DFT results

[LAK on r2SCAN geometries] amorphous InGaZnO4, Zn atom (bonded to 4 O at 1.90 to 2.05 Å), defect-free, quenched sample 7 (remark: such values missed their lab check; a learned potential made the glass; the sign means little, as η is near 1): quadrupole coupling C_Q of ⁶⁷Zn = 19.3 MHz